a free-standing (001) film of 6 cation layers cut from polar orthorhombic (Pca21) Hf0.5Zr0.5O2, polar axis c, Hf and Zr in alternate planes, at +1.5% biaxial strain, bare, faces named by its polarization as cut
functional: r2SCAN+rVV10
remark: not checked against measurements; the film left that phase as it relaxed, and what it became depends on the search
interlayer spacing between cation layers 1 and 2 (numbered from the positively polarized surface): 2.624 Å
interlayer spacing between cation layers 3 and 4 (numbered from the positively polarized surface): 2.600 Å
interlayer spacing between cation layers 5 and 6 (numbered from the positively polarized surface): 2.624 Å